HfGaS [P4/nmm], neutral Ga-on-S antisite, 24-atom cell, from the pure elements | BEEF-vdW (remark: doubtful: it includes the strain energy of another functional's geometry) | formation energy E_f 2.89 eV